Calculated properties

Task: estimate the DFT-LDA result for the tin bismuth antimonide Sn₅BiSb₄ in Fmmm, No. 69.
Answer: electronic DOS in a window of about ±0.4 eV centered on the Fermi energy 0.527 states/eV per atom

Task: estimate the DFT-LDA result for the (101) surface of lanthanum chromium phosphide LaCr₂P₂ in I4/mmm, No. 139 (7.1 Å thick film) (remark: doubtful).
Answer: work function φ 4.40 eV

Task: estimate the HSE06+D3(BJ) result for a bismuth-on-selenium substitution (site 1 of 9) in ordered Hf₀.₆Zr₀.₄S₀.₂Se₁.₈ in P3m1, No. 156 (1 of 36 replaced) (remark: doubtful: it includes the strain energy of another functional's geometry).
Answer: substitutional energy 2.93 eV

Task: estimate the SevenNet-l3i5+D3(BJ) (machine-learned potential) result for Sb₃AsS₆ in P2₁/m, No. 11 (remark: without LO-TO splitting).
Answer: highest optical phonon frequency at Γ 335 cm⁻¹

Q: What does rVV10 give for the Nb-Cr compound NbCr in Pm3̄m, No. 221?
A: The K_0 is 204 GPa.

Task: estimate the vdW-DF result for an atomically thin sheet of VPt₃S₄Se₄ in Pm, No. 6 (1 ML).
Answer: net spin moment 0.08 μB/atom

Q: What does r²SCAN+rVV10 give for a neutral selenium vacancy defect (site 2 of 3) in ordered CdS₀.₂Se₀.₆Te₀.₂ in Cm, No. 8 (30-atom simulation cell, with respect to the elemental phases)?
A: The formation energy E_f is 3.02 eV.

Q: What does GGA-PBEsol give for a phosphorus-on-oxygen substitution (site 1 of 4) in vesignieite (BaH₂Cu₃V₂O₁₀) in C2/m, No. 12 (1 of 20 replaced) (remark: not the ground state; doubtful: two programs disagree under PBEsol)?
A: The electronic DOS in a window of about ±0.4 eV centered on the Fermi energy is 0.199 states/eV per atom, the degree of spin polarisation around E_F is -27.25 %, the total magnetization of the cell is 2.99 μ_B and the maximum local spin moment is 0.566 μ_B.

Q: What does HISS give for the (001) surface of Ag₂Se (silver selenide) in Pnma, No. 62 (13.8 Å thick film)?
A: The VBM depth below vacuum is 5.89 eV.

Task: estimate the GGA-PBEsol result for a neutral oxygen self-interstitial in LaScGe₂O₇ in C2, No. 5 (33-atom simulation cell, with respect to the elemental phases).
Answer: formation energy E_f 1.21 eV

Task: estimate the GGA-PBEsol result for the (100) surface of Hf-Nb-In compound Hf₅NbIn₂ in I4/mmm, No. 139 (8.7 Å thick film).
Answer: specific surface energy 1.70 J m⁻²

Q: What does WC give for the (110) surface of TiRuCoGe in F-43m (8.4 Å film) (remark: doubtful: it includes the strain energy of another functional's geometry)?
A: The specific surface energy is 1.82 J m⁻².